Calculated properties

[r2SCAN+rVV10] MoS2Se2Sn (P3m1, #156): formation energy per atom = -0.45 eV per atom